ωB97X-D3(BJ) gives gaseous WO(SiCl3)Cl3 a net dipole moment of 0.99 D. ωB97M-V//ωB97X-D3(BJ) predicts that the gas-phase dissociation BBr3(py)⁺ → BBr3 + pyridine⁺ (py: pyridine) (remark: not checked against measurements) has an E_diss at 0 K of 1.68 eV. LAK on r2SCAN geometries predicts that a Zn atom (bonded to 4 O; to 3 O without the defect; 2.64 Å from the defect) at an O vacancy (charge +2; the missing O was bonded to 2 In and 1 Zn; nearest metals In at 2.5 Å, In at 2.5 Å, Zn at 2.6 Å, Ga at 2.7 Å and Ga at 3.4 Å) in amorphous multicomponent oxide with In, Ga and Zn cations in a mole ratio of 2:1:1 (remark: such values missed their lab check; a learned potential made the glass) has a C_Q(⁶⁷Zn) of 22.9 MHz. r2SCAN+rVV10 gives P21/c HfO2 with 6.25% of the cations replaced by Si (epitaxially strained to the (111) plane of the polar phase at -1% biaxial strain, in its own lowest-energy orientation, single Hf30Si2O64 SQS) (remark: the monoclinic phase is strongly distorted) a crystal density of 9.754 g/cm3 and an effective polar phonon frequency of 299 cm⁻¹. r2SCAN on HSE06 geometries gives a vacancy of O next to a vacancy of O in hexagonal La2O3 (P-3m1) (charge -2, spin 1, on the O site with 6 La at a mean 2.73 Å and the O site with 4 La at a mean 2.39 Å, about Cs symmetry, nucleus: La with 6 O at 2.41 to 3.05 Å, with the most spin) (remark: hardly checked against measurements for such a metal; the orbital term is left out, and may be large; the isotropic part lacks core polarization) an isotropic hyperfine constant a_iso of ¹³⁹La of 227 MHz and an anisotropic ¹³⁹La hyperfine coupling constant b (A∥ = a + 2b) of 9.45 MHz. r2SCAN-D4//ωB97X-D3(BJ) gives the gas-phase dissociative electron attachment e⁻ + Htriaz → (CH3)2CHNN⁻ (as loosely held pieces) + NHiPr (parent molecule: 1,3-diisopropyltriazene) (remark: not checked against measurements) a thermodynamic energy threshold E_thr at 0 K of 1.23 eV. r2SCAN on r2SCAN+rVV10 geometries predicts that the adsorbed product of the step O-MoOCl3* + H → O-MoOCl2* + HCl (earlier: MoOCl4 binds at O-H and loses Cl as HCl) on OH-terminated α-cristobalite SiO2(101) bearing 4.9 single Si–OH groups per square nanometer (adsorbed at an areal density of 0.61/nm²) (remark: the product may have lower forms) has a ΔE_vac (adsorbate-covered minus adsorbate-free surface) of 0.41 eV. hybrid DFT (HSE06) predicts that a substitutional F impurity at the O site (F_{O}) in zircon-type ZrSiO4 (remark: this method missed its lab check) has a most positive thermodynamically stable charge state of 1 e and a lowest thermodynamically stable charge state of -1 e. DFT (r2SCAN) predicts that the substitutional-interstitial Ru-O pair (Ru on the Cu site) in cubic Cu (Fm-3m, #225) (4.08 Å pair in a 108-site cell, 1 host atom common to both first shells, O–Cu coordination number 6) has a minimum O-Cu distance of 1.95 Å. DFT (r2SCAN) predicts that the Σ3 (44-5)/(-2-27)[1-10] asymmetric tilt grain boundary in fcc Rh has a radius of the largest empty sphere, measured to the nearest atom center of 2.07 Å. transition-state theory on r2SCAN+rVV10 gives dicarbonyl(methylcyclopentadienyl)(nitrosyl)molybdenum adsorbed on clean W(110) (supercell area of 1.13 nm²) (remark: the adsorbed molecule has a nearly broken bond) an Arrhenius E_des for intact molecular desorption at 250 °C of 7.10 eV, a log10 of the prefactor of molecular desorption in s⁻¹ at 250 °C of 21.7, a decadic logarithm of the molecular desorption rate constant in s⁻¹ at 150 °C of -62.9, a decadic logarithm of the molecular desorption rate constant in s⁻¹ at 250 °C of -46.7, a decadic logarithm of the molecular desorption rate constant in s⁻¹ at 350 °C of -35.7 and a decadic logarithm of the molecular desorption rate constant in s⁻¹ at 450 °C of -27.8. HSE06 ΔSCF on r2SCAN geometries gives Se on O's site in monoclinic ZrO2 (P21/c) (charge 0, on the O site with 3 Zr at 2.05 to 2.16 Å, atom: Zr with 6 O at 2.05 to 2.36 Å and 1 Se at 2.48 Å, 2.5 Å from the defect) (remark: such values missed their lab check, which had only other elements) a Zr 3d core-level binding energy shift from the defect-free crystal of -0.48 eV. transition-state theory on r2SCAN+rVV10 predicts that the reaction C2H5O* → C2H4 + OH* at a full inhibitor layer of ethanol (bound by EtOH + OH* → C2H5O* + H2O; 3.4 per nm²) on OH-terminated a-MoO3 (4.1 OH/nm²) as a model for molybdenum native oxide (supercell area of 1.46 nm²) (remark: this method missed its lab check on layers' densities and losses; from a constrained structure, not a true saddle; one patch of a glass that a learned potential made; with estimated vibrations) has a logarithmic forward prefactor log10(ν_f/s⁻¹) at 250 °C of 13.5 and a log10 of the forward rate coefficient in s⁻¹ at 250 °C of -0.7. ωB97M-V//ωB97X-D3(BJ) gives the gas-phase dissociation GeH2(NMe2)2⁺ → GeH2(NMe2) + NMe2⁺ (remark: not checked against measurements; a ground state's spin is unsure; the ion is taken intact, though it has a lower isomer) an E_diss at 0 K of 4.36 eV. r2SCAN with HSE06 band edges gives an In substitutional (In_{C}) in cubic C (Fd-3m, #227) (remark: not converged with the cell's size; the host's gap may be too narrow; this method missed its lab check) a transition level ε(1+/0) measured from the VBM of 0.97 eV, a transition level ε(1+/0) measured down from the CBM of 4.33 eV, a transition level ε(0/1-) measured from the VBM of 1.84 eV and a transition level ε(0/1-) measured down from the CBM of 3.46 eV. optB88-vdW//rev-vdW-DF2 predicts that the reaction C2* → 2 C* on Mo(110) precovered with 10.7 O per nm² (1.12 nm² cell) (remark: not checked against measurements; the layer rearranges into a higher form than its reference, and a lower one may exist; the layer has a lower arrangement that the search missed) has an energy of reaction with all species adsorbed separately of -1.38 eV. DFT (r2SCAN) gives Rh on Hf's site in HfZrO4 (Pc) (an ordered alloy, in its lowest form at each charge) (remark: not checked against measurements) a transition level ε(1+/0) measured from the VBM of 0.65 eV, a pressure coefficient of ε(+1/0) − E_V of -6 meV/GPa and a d[E_C − ε(+1/0)]/dP of 19 meV/GPa. RPBE//r2SCAN+rVV10 predicts that an inhibitor layer of 3-hexyne (bound by hexyne → C6H9* + ½ H2) on clean Pt(111) (supercell area of 1.67 nm²) (remark: r2SCAN+rVV10 missed its lab check on layers' densities and losses) has a saturation coverage θ_sat (filled until no sites remain or further molecules gain over 2.0 eV less than the first) of 2.4 molecules per nm². HSE06 on r2SCAN geometries gives an O atom (bonded to 2 In and 1 Ga; 3.36 Å from the defect) at an O vacancy (charge 0; the missing O was bonded to 1 In, 1 Ga and 1 Zn; nearest metals Ga at 1.6 Å, Zn at 1.6 Å, In at 2.0 Å, In at 3.5 Å and Ga at 3.6 Å) in amorphous multicomponent oxide with In, Ga and Zn cations in a mole ratio of 2:1:2 (remark: such values missed their lab check; a learned potential made the glass) a ¹⁷O quadrupole coupling constant (C_Q) of 5.53 MHz. rev-vdW-DF2 gives Si-terminated C54-TiSi2(111) with subsurface interstitial N (axes a < b < c, 1.5 N atoms/nm², most stable site up to 2.15 Å deep) (remark: this method missed its lab check on pure metals; the clean surface is partly reconstructed) a formation energy of absorbed N from gas-phase NH3 with 3/2 H2(g) as by-product (negative means exothermic) of 0.22 eV and a ΔE vs. N(ads) of 0.69 eV. r2SCAN-D4/SMD//B3LYP-D4 with no outer waters predicts that the aqueous conversion of [Ni(C3H3O4)(H2O)4]⁺ (octahedral, triplet, ligand bound by 2 carboxyl O, protonated at carboxyl O) to [Ni(C3H3O4)(H2O)5]⁺ (octahedral, triplet, ligand bound by 1 carboxyl O, protonated at carboxyl O) (balanced by liquid water; ligand, in any protonation state: malonate) (remark: not checked against measurements) has a ΔG° at 25 °C of -2.0 kJ/mol. PBEsol (partly with r2SCAN force constants) + T-matrix and Boltzmann transport gives Cl on P's site in zinc-blende InP (F-43m) (charge +2, no free-carrier scattering, 1e20 defects/cm³) (remark: the same calculation in r2SCAN missed its lab check on dopants that give free carriers; the defect's scattering is probably a little low) a κ_L at 200 K of 26.0 W m⁻¹ K⁻¹, a κ_L at 400 K of 14.6 W m⁻¹ K⁻¹ and a κ_L at 600 K of 10.1 W m⁻¹ K⁻¹. DFT (r2SCAN) predicts that a Zn atom (neighbours O at 2.03, 2.05, 2.06 and 2.08 Å; H at 1.82 Å; nearest metal Zn at 2.97 Å; 1.82 Å from the defect) at interstitial H (charge 0; as H on metal; nearest metals Zn at 1.8 Å, Zn at 1.8 Å, Zn at 2.9 Å, Zn at 3.1 Å and In at 3.6 Å) in amorphous In-Zn mixed oxide with a molar In-to-Zn ratio of 1:1 (remark: a learned potential made the glass; the isotropic part lacks core polarization; this form is never the stable one in HSE06) has an isotropic HFCC of ⁶⁷Zn of -39.7 MHz, a ⁶⁷Zn hyperfine principal value (smallest in magnitude) of -28.4 MHz, an intermediate-magnitude ⁶⁷Zn A-tensor principal component of -37.5 MHz and a principal value of A(⁶⁷Zn) with the largest magnitude of -53.2 MHz. rev-vdW-DF2//r2SCAN+rVV10 gives the reaction SnCl2(g) + H* → SnHCl2* (insertion in a surface bond) at a surface Ge atom on hydrogen-passivated germanium (110) surface (surface supercell of 1.36 nm²) (remark: not checked against measurements) an adsorption energy of the reactant before it reacts (negative values mean binding) of -0.60 eV and a reaction energy relative to the separated reactants of -0.41 eV.